First-principles data

| formula | space group | case | theory | remark | result |
|---|---|---|---|---|---|
| NaCl-type GaN with 25% Zn and 8.33% Mo substitution on the cation sublattice | - | zero external stress, random alloy modelled by one Ga₃₂Zn₁₂Mo₄N₄₈ SQS | DFT-r2SCAN | not checked against measurements | lattice constant a 4.285 Å |
| bare Co(0001) surface | - | surface Co atom (bonded to 9 Co, and to Cl of the adsorbate; 0.1 Å above the adsorbate-free surface's top heavy atom; one of 5 alike) beside the adsorbed product of the step TiCl4 → TiCl3* + Cl*, θ = 1.19 nm⁻² | PBEsol ΔSCF on r²SCAN+rVV10 geometries | its lab check passed, but had no case like this; its calibration, in a metal, may not carry over; the product may have lower forms; about the mean of a spin-split line | BE(Co 2p3/2) relative to the Fermi edge with single-line experimental calibration 778.14 eV |
| H₂O on the Al-terminated (101̄1) surface of Ni₂Al₃ | - | - | RPBE//rev-vdW-DF2 | the same calculation in rev-vdW-DF2 missed its lab check | E_ads (negative if bound) -0.42 eV |
| α-cristobalite SiO2(101) with 4.9 single silanols per nm² | - | reaction O-AlMe(OiPr)* + N2H4 → O-Al(OiPr)(NHNH2)* + CH4 (co-reactant's ligand exchange; following O-H* + AlMe2(OiPr) → O-AlMe(OiPr)* + CH4; the grafted Al is bonded to one O and one OH of the surface), 1.63 nm² cell | transition-state theory on RPBE//r²SCAN+rVV10 | r2SCAN+rVV10 missed its lab check on barriers | log10(k_f/s⁻¹) at 300 °C starting from the adsorbed pre-reaction complex 1.5; log10(k_f/s⁻¹) at 400 °C starting from the adsorbed pre-reaction complex 3.2 |
| gallium monoarsenide | - | technetium at the gallium position, spin magnetic moments of 1 and 0 μB in charge states +1 and 0, respectively | DD-r²SCAN | such values missed their lab check | E_em for electron capture at q = +1 (vertical, if radiative) 1.08 eV; Franck-Condon photoionization energy for electron release from charge 0 1.22 eV; classical (Franck-Condon) emission energy for radiative hole capture at charge 0 0.12 eV; E_abs for hole photoemission to the valence band from q = +1 (vertical) 0.26 eV |
| gaseous LaHCl2 | - | name: dichlorohydridolanthanum | G0W0@ωB97X-D3(BJ)//ωB97X-D3(BJ) | not checked against measurements | binding energy of occupied level 7, counted from the highest, with levels of like energy grouped 23.5 eV; binding energy of occupied level 8, counted from the highest, with levels of like energy grouped 27.1 eV; binding energy of occupied level 9, counted from the highest, with levels of like energy grouped 27.4 eV |
| B4 GaN with 8.33% P occupancy of the anion site | - | relaxed lattice, Ga₄₈P₄N₄₄ simulation cell | DFT-r2SCAN | not checked against measurements | piezoelectrically stiffened longitudinal sound velocity along the c axis 7.96 km s⁻¹ |
| vanadium aluminium carbide | P6₃/mmc, #194 | vacancy-mediated migration of magnesium, substituting for Al, as a complex with a vacant Al site | RPBE on r²SCAN geometries | not checked against measurements; activation energies built on it missed their lab check | E_m in the (001) plane 0.80 eV; maximum saddle-point energy of the dopant-moving jumps, with the lowest dopant–vacancy pair as zero 0.75 eV |
| amorphous multicomponent oxide with In, Ga and Zn cations in a mole ratio of 3:2:1 | - | Ga atom (neighbours O at 1.80, 1.89 and 1.90 Å; nearest metal Zn at 2.66 Å; 1.83 Å from the defect) with the most spin in its sphere at an O vacancy with one H 3.4 Å away (charge 0; as H on metal; the missing O was bonded to 1 Ga and 3 Zn; the metals nearest to the vacant site are Zn at 1.7 Å, Ga at 1.8 Å, Zn at 2.0 Å, In at 3.2 Å and Ga at 3.5 Å) | HSE06 on r²SCAN geometries | not checked against measurements; a learned potential made the glass; this method's Ga and In couplings were 30 to 70% too small in two measured radicals; the isotropic part lacks core polarization; this form is never the stable one in HSE06 | a_iso for ⁶⁹Ga 1695 MHz; principal hyperfine parameter A_ii(⁶⁹Ga), smallest by absolute value 1616 MHz; intermediate-magnitude ⁶⁹Ga A-tensor principal component 1620 MHz; ⁶⁹Ga hyperfine principal value (largest in magnitude) 1850 MHz |
| conversion of adsorbed Ir(cod) into adsorbed Ir(cyclo[CH₂CH₂CHCHCH₂CHCHCH]) and adsorbed H on Ir(100) | - | cod: 1,5-cyclooctadiene | RPBE//rev-vdW-DF2 | this method puts whole depositions too far uphill | surface reaction energy ΔE, each adsorbate in its own cell 0.09 eV |
| Sb on Si's site with added H near the interface of nitrided SiO2 on the polar faces of 4H-SiC | - | d = 3.1 Å into 4H-SiC, interface 1, 4H-SiC (0001) (Si face)/nitrided SiO₂ | DFT-r2SCAN | one site in one model; its depth differs with its charge; not checked against measurements | reaction energy ΔE for passivation with H₂ molecules as the atom reservoir (ΔE < 0 if exothermic, E_F at midgap in 4H-SiC) -0.24 eV |
| clean amorphous Al₂O₃ | - | surface O atom (bonded to 3 Al; 1.3 Å below the adsorbate-free surface's top heavy atom) beside intact adsorbed pyridine, θ = 0.90 nm⁻² | r²SCAN on r²SCAN+rVV10 geometries | one small patch, and a learned potential made the glass; a bond of the surface opens | ground-state Bader charge of O -1.65 e; net Bader charge of the core-ionized oxygen atom, core-hole charge included -0.92 e |
| the gas-phase abstraction AlH(CH3)2 + Br → AlH(CH2)(CH3) + HBr | - | - | transition-state theory with Eckart tunneling on ωB97M-V//ωB97X-D3(BJ) | the pair may be trapped as a complex | log10 of the bimolecular rate constant in cm³/(molecule·s) at 100 °C (high-pressure limit) -16.7; log10 of the bimolecular rate constant in cm³/(molecule·s) at 200 °C (high-pressure limit) -15.5; log10 of the bimolecular rate constant in cm³/(molecule·s) at 300 °C (high-pressure limit) -14.6; log10 of the bimolecular rate constant in cm³/(molecule·s) at 400 °C (high-pressure limit) -13.9 |
| hexagonal La2O3 | P-3m1 | Hf on La's site next to Zr on La's site, in its lowest form at each charge | DFT-HSE06 | not checked against measurements | thermodynamic transition level ε(+2/0) relative to the valence band maximum at a hydrostatic volumetric strain of -1.5% 4.562 eV; thermodynamic transition level ε(+2/0) relative to the valence band maximum at a hydrostatic volumetric strain of +1.5% 4.512 eV; (+2/0) charge transition level above the VBM at -2% biaxial strain in the (001) plane 4.570 eV; (+2/0) charge transition level above the VBM at +2% biaxial strain in the (001) plane 4.405 eV; ε(+2/0) − E_VBM for the lowest-energy orientation under [100] uniaxial stress at -1% strain 4.507 eV; ε(+2/0) − E_VBM for the lowest-energy orientation under [100] uniaxial stress at +1% strain 4.510 eV |
| amorphous InGaO_x (In/Ga = 1/1) | - | Ga atom (bonded to 4 O; 3.56 Å from the defect) at an O vacancy (charge +2; the missing O was bonded to 4 In; nearest metals In at 2.1 Å, In at 2.2 Å, In at 2.2 Å, In at 2.2 Å and Ga at 3.4 Å) | DFT-r2SCAN | such values missed their lab check; a learned potential made the glass | C_Q(⁷¹Ga) 29.5 MHz; quadrupolar asymmetry parameter η_Q 0.18 |
| aqueous conversion of [Ni(HO2)(H2O)5]²⁺ (octahedral, quartet, ligand bound by 1 O, protonated at O) to [Ni(HO2)(H2O)5]²⁺ (octahedral, doublet, ligand bound by 1 O, protonated at O) | - | ligand, in any protonation state: peroxide | LC-ωPBE-D3(BJ)/SMD//B3LYP-D4 with no outer waters | not checked against measurements; a ligand is largely a radical, so the oxidation state is only formal | ΔG° at 25 °C 7.7 kJ/mol |
| the reaction CH3NH* → CH2NH* + H* on Al/Cu-terminated η2-CuAl(001) (axes b < c < a) | - | - | r²SCAN+rVV10//rev-vdW-DF2 | the same calculation in rev-vdW-DF2 missed its lab check; the saddle is mainly another motion than the bond's breaking | E_TS − E_IS, with the adsorbed reactant as initial state 1.34 eV |
| C | Fd-3m | Be on C's site next to Sn on C's site, charge +1, spin 1/2, about Cs symmetry, nucleus: C with 4 C at 1.52 to 1.55 Å, 2.37 Å from the atom with the most spin, mean of 4 alike | DFT-HSE06 | - | principal ¹³C hyperfine coupling constant of smallest magnitude 5.65 MHz; ¹³C hyperfine tensor eigenvalue with the second-largest absolute value 5.77 MHz; largest-magnitude principal value of the ¹³C hyperfine tensor 14.9 MHz; core-polarization correction to the ¹³C Fermi-contact hyperfine coupling -3.09 MHz |
| clean ruthenium (0001) surface | - | ordered monolayer of the sulfonic acid C6H6O3S (R-SO3H → RSO3* + ½ H2, R = phenyl), 3.17 molecules/nm², 1 per cell | r²SCAN+rVV10 on rev-vdW-DF2 geometries | not checked against measurements | energy of reaction per attached molecule starting from the unfunctionalised substrate and the gas (negative if downhill) -2.31 eV; work function of the surface without the monolayer 5.17 eV |
| molybdenum hemicarbide | Pbcn, #60 | vacancy-mediated migration of antimony, on the Mo site, paired with a V_Mo, axes a < c < b | DFT-r2SCAN | not checked against measurements; activation energies built on it missed their lab check | activation energy for migration in the [100] direction 4.19 eV; upper-bound migration barrier for diffusion in the (010) plane 4.25 eV; upper limit on the migration energy for diffusion in all three dimensions 4.30 eV; maximum saddle-point energy of the dopant-moving jumps, with the lowest dopant–vacancy pair as zero 3.93 eV |
| amorphous In-Ga oxide (In:Ga = 1:5) | - | O atom (bonded to 3 Ga; 3.69 Å from the defect) at an O vacancy with two H 4.0 and 5.8 Å away (charge +2; as one H on metal and a hydroxyl; the missing O was bonded to 3 Ga; the metals nearest to the vacant site are Ga at 2.1 Å, Ga at 2.2 Å, Ga at 2.6 Å, Ga at 2.8 Å and Ga at 3.0 Å) | LAK on r²SCAN geometries | such values missed their lab check; a learned potential made the glass; includes a lasting rearrangement of the glass | ¹⁷O quadrupolar coupling constant C_Q 5.71 MHz |
| amorphous In₂O₃ (a-In₂O₃) | - | O atom (bonded to 3 In; 3.83 Å from the defect) at an O vacancy (charge +2; the missing O was bonded to 4 In; nearest metals In at 2.2 Å, In at 2.6 Å, In at 2.7 Å, In at 2.8 Å and In at 3.6 Å) | HSE06 on r²SCAN geometries | such values missed their lab check; a learned potential made the glass; includes a lasting rearrangement of the glass | ¹⁷O quadrupolar coupling constant C_Q 5.78 MHz |
| Ge | Fd-3m | Cr on Ge's site at the 30° Shockley partial, Burgers vector 1/6⟨112⟩, line along ⟨110⟩, glide plane (111), core structure: glide set, with its core atoms paired along the line, one defect per 16.1 Å of line | HSE06 on r²SCAN geometries | the same calculation in r2SCAN missed its lab check in Si; an electronic state is unsure | defect–dislocation binding energy at E_F = E_V + 0.11 eV, positive for attraction 0.64 eV; defect–dislocation binding energy at E_F = E_V + 0.61 eV, positive for attraction 1.03 eV |
| monoclinic hafnium(IV) oxide | - | complex of carbon at the oxygen position and magnesium at the hafnium position, charge 0, spin 1, on the O site with 3 Hf at a mean 2.08 Å, about C1 symmetry, nucleus: O with 1 C at 1.33 Å, 1 Mg at 2.15 Å and 2 Hf at 2.18 to 2.73 Å, 1.33 Å from the atom with the most spin | PBEsol on HSE06 geometries | the ground state is unsure | isotropic ¹⁷O hyperfine constant A_iso -4.56 MHz; anisotropic part b of the ¹⁷O hyperfine interaction (A∥ = a_iso + 2b) 12.0 MHz; ¹⁷O quadrupole coupling constant -5.40 MHz; Voronoi atomic spin population ρ 0.290 electrons |
| CuAu-I ordered InGaAs2 | P-4m2 | Pd on Ga's site, In and Ga in alternate (001) planes (the real alloy is mostly random), charge -1, atom: As with 1 Ga at 2.42 Å, 1 Pd at 2.44 Å and 2 In at 2.63 Å, 2.4 Å from the defect | HSE06 ΔSCF on r²SCAN geometries | such values missed their lab check; one k-point can split like atoms by about 0.3 eV | binding-energy shift of the As 3d photoemission peak from its position in the defect-free material -0.41 eV |
| SiH₃Cl* dissociation to SiH₃* and Cl* on the Co/Si-terminated CoSi(100) surface at a preadsorbed CO coverage of 3.4 nm⁻² | - | cell cross-section 1.17 nm^2 | harmonic transition-state theory on RPBE//rev-vdW-DF2 | it may split as it lands; the barrier may be too high, as the path starts above the reactants' lowest state | decadic logarithm of the forward rate coefficient in s⁻¹ at 200 °C 6.7; decadic logarithm of the forward rate coefficient in s⁻¹ at 300 °C 7.7; decadic logarithm of the forward rate coefficient in s⁻¹ at 400 °C 8.5 |
| the aqueous cleavage of the Si-H bond of Si(SiH3)2(OH)-H (a cluster model of silicon) by acid hydrolysis with H3O⁺ | - | 3 further explicit waters, etchant at 1 mol/L, direct path with no adduct | ωB97M-V/C-PCM//B3LYP-D4 | this method missed its lab check; probably too high, as the hydronium must stay beside the bond | reactant-complex free energy at 25 °C, referenced to the free reactants 32.9 kJ/mol; ΔG‡ vs. separated reactants (Si–O formation, Si–H cleavage, 2 H transfers, 25 °C) 118.5 kJ/mol; relative free energy of the product complex (PC) at 25 °C, with the sum of the isolated reactants set to zero -36.0 kJ/mol |
| amorphous InGaO_x (In/Ga = 2/1) | - | In atom (with a share of the trapped electrons; neighbours O at 2.08, 2.11, 2.50 and 2.56 Å; nearest metal In at 2.97 Å; 1.64 Å from the defect) at an O vacancy (charge 0; the missing O was bonded to 4 In; nearest metals In at 1.6 Å, In at 2.2 Å, In at 2.2 Å, In at 2.6 Å and In at 3.6 Å) | LAK ΔSCF on r²SCAN geometries | not checked against measurements; a learned potential made the glass | In 3d core-level binding energy shift relative to the In average in the defect-free film -0.25 eV |
| monoclinic gallium sesquioxide | - | complex of calcium at the gallium position and chlorine at the oxygen position, most stable geometry for each charge state | HSEsol | the supercell may bias an open shell's anisotropy; not checked against measurements | strain derivative of the defect formation energy, dE_f/dε, for biaxial tension in the (001) plane, q = +2, E_F at the VBM -343 meV/%; first derivative of the defect formation energy with respect to tensile strain, [100] uniaxial stress, q = +2, Fermi level pinned at the top of the valence band -71 meV/% |
| non-crystalline TiO₂ | - | one N2 molecule, site of lowest insertion energy in one supercell, nearest atom of the unperturbed glass 1.77 Å from its center, tightest contact N–O 2.40 Å, thermal motion neglected | r²SCAN+rVV10 | a learned potential made the glass; bonds of the glass change | total Bader charge of the molecule -0.04 e; molecular bond length 1.110 Å; maximum displacement magnitude among the glass matrix atoms 1.02 Å; deformation energy of the glass 0.52 eV |
| (001)-oriented polar orthorhombic Hf₀.₅Zr₀.₅O₂ (space group Pca2_1) between short-circuited (110)-oriented aluminum electrodes | - | 8 cation layers, ordered cation arrangement, fcc aluminum pseudomorphic to the film, single ferroelectric domain, abrupt junctions, P relative to centrosymmetric cubic fluorite | PBEsol with a finer k-mesh on r²SCAN+rVV10 geometries | the same calculation in r2SCAN+rVV10 missed its lab check; the electrode is strained by up to 6.9%; an electrode reconstructed; includes any change in the interface's bonding | change in electron barrier height on polarisation reversal (pointing away from the electrode minus towards it) -0.42 eV |
| amorphous In-Ga-Zn oxide (In:Ga:Zn = 1:4:1) | - | O atom (bonded to 1 In and 2 Ga; 3.99 Å from the defect) at an O vacancy holding two H (charge +2; as one H on metal and a hydroxyl; the missing O was bonded to 3 Ga; nearest metals Ga at 1.5 Å, Zn at 2.9 Å, Ga at 3.0 Å, Ga at 3.0 Å and Ga at 3.0 Å) | HSE06 on r²SCAN geometries | such values missed their lab check; a learned potential made the glass; includes a lasting rearrangement of the glass; the sign means little, as η is near 1 | ¹⁷O quadrupolar coupling constant C_Q 5.60 MHz |